r²SCAN+D3(BJ)-ATM run on NbPd₁₄Zn (P4/mmm), neutral palladium-site vacancy (site 3 of 5), 32-atom supercell finished: density of states within about 0.4 eV of the Fermi energy = 0.939 states/eV per atom
AM05 run on Hf₂CrIr (P4/mmm) finished: density of states within about 0.4 eV of the Fermi energy = 0.839 states/eV per atom, DOS spin polarization near E_F = -27.20 %, maximum local spin moment = 0.909 Bohr magnetons
LAK run on Ni₄Zn₃Ge (Fmmm) finished: density of states within about 0.4 eV of the Fermi energy = 0.467 states/eV per atom
HSE06 run on Pt₂Ni₂GeSi (P4mm), neutral antisite germanium on the nickel sublattice, 24-atom supercell finished: density of states within about 0.4 eV of the Fermi energy = 0.302 states/eV per atom
r2SCAN run on MgLa₄Zn₃ (Pmmm) finished: density of states within about 0.4 eV of the Fermi energy = 0.946 states/eV per atom
HSE06 run on Mo₂CrMn₃ (R3̄m), neutral antisite molybdenum on the chromium sublattice, 24-atom supercell finished: density of states within about 0.4 eV of the Fermi energy = 0.809 states/eV per atom
r2SCAN run on platinum monoboride (R3̄m), gallium-on-boron substitution, site fraction 1/14 finished: density of states within about 0.4 eV of the Fermi energy = 0.275 states/eV per atom
HSE06 run on MnTi₃C₂As₂ (P3m1), nitrogen-on-carbon substitution (next to 3 Mn and 3 Ti), site fraction 1/8 finished: density of states within about 0.4 eV of the Fermi energy = 0.285 states/eV per atom, DOS spin polarization near E_F = -24.40 %, net μ_spin per cell = 8.745 Bohr magnetons, maximum local spin moment = 3.115 Bohr magnetons
r²SCAN+SOC run on Hf₃Ti₂C₂N₃ (R3̄m), neutral antisite titanium on the hafnium sublattice (next to 6 N), 40-atom supercell finished: density of states within about 0.4 eV of the Fermi energy = 0.302 states/eV per atom
r2SCAN run on TiNbZn4 (F-43m), neutral Nb vacancy, 24-atom cell finished: density of states within about 0.4 eV of the Fermi energy = 0.743 states/eV per atom
r2SCAN run on MgYRh (Pnma), aluminum-on-magnesium substitution, site fraction 1/8 finished: density of states within about 0.4 eV of the Fermi energy = 0.501 states/eV per atom
r2SCAN run on LuPd4 (I4/m) finished: density of states within about 0.4 eV of the Fermi energy = 0.420 states/eV per atom
r²SCAN-L run on Ti₂Se₃ (R3̄) finished: density of states within about 0.4 eV of the Fermi energy = 0.719 states/eV per atom
HSE06 run on Ta5W2 (R-3m), neutral Ta-on-W antisite, 28-atom cell finished: density of states within about 0.4 eV of the Fermi energy = 0.776 states/eV per atom
BEEF-vdW run on W₁₁Mo₅ (Pm), neutral tungsten-site vacancy (site 1 of 8), 32-atom supercell finished: density of states within about 0.4 eV of the Fermi energy = 0.523 states/eV per atom
AM05 run on zirconium disilicide (Cmcm) finished: density of states within about 0.4 eV of the Fermi energy = 0.254 states/eV per atom